Calculated properties

1. 4H-carborundum, F$_{C}$–P$_{C}$, 4H polytype, charge +1, spin 1/2, on the quasi-cubic site of C and the quasi-cubic site of C, about C1 symmetry, nucleus: Si with 2 C at 1.86 to 1.89 Å, 1 P at 2.24 Å and 1 Si at 2.48 Å, 3.19 Å from the atom with the most spin: PBEsol on HSE06 geometries (remark: rough, as it's sensitive to the k-mesh; the isotropic part lacks core polarization) isotropic ²⁹Si hyperfine coupling a -13.7 MHz, axial ²⁹Si hyperfine coupling b (A∥ = a + 2b) -5.99 MHz